DFT results

Formula, Space group, System, Theory, Result
tetragonal Ta2NbRu, P4/mmm, ruthenium-99 Mössbauer spectra, r2SCAN, isomer shift against Ru metal (Ru) -0.05 mm/s; quadrupole coupling (Ru) -0.59 mm/s; field gradient Vzz (Ru) -7.63 ×10²¹ V/m²; field gradient's asymmetry (Ru) 0.00
cubic La3In2Ga3O12, Ia-3d, -, HSE06, theoretical band gap 4.55 eV
monoclinic MgFe2Cl8, C2/m, -, r²SCAN+U+rVV10, "electrons per atom (filled shells, Fe 3d) 5.8; band centre from the valence band top (filled shells, Fe 3d) -5.16 eV; electrons per atom (filled shells, Cl 3p) 5.5; band centre from the valence band top (filled shells, Cl 3p) -1.47 eV"
tetragonal Sr4MgZn, P4/mmm, -, r2SCAN, volume 40.3 Å³ per atom